Task: estimate the r2SCAN result for the Sr-Ni-Al compound SrNiAl9 (P6_3/mmc).
Answer: states at the Fermi level per eV per atom of its element (Sr 4d) 0.30, states at the Fermi level per eV per atom of its element (Ni 3d) 0.22 and states at the Fermi level per eV per atom of its element (Al 3p) 0.19